Calculated properties

With r2SCAN+rVV10, we obtain for the reaction O-H* + (O)2TaCl3* → (O)3TaCl2* + HCl (later ligand exchange; following O-H* + TaCl5 → O-TaCl4* + HCl and then O-H* + O-TaCl4* → (O)2TaCl3* + HCl; the grafted Ta is bonded to two O and one OH of the surface) on hydroxylated α-Al2O3(0001), with 15.3 bridging OH per nm² (1.37 nm² cell) a ΔZPE of the activation barrier of -0.13 eV and a ZPE correction to the reaction energy, to the separated products of -0.15 eV.